[DFT-r2SCAN] ordered SiS₀.₂₅Se₁.₇₅ [No. 5]: average of the 4 shortest interatomic distances from the Si site = 2.270 Å
[DFT-PBEsol] In2Si2O7 [C2/m]: average of the 4 shortest interatomic distances from the Si site = 1.637 Å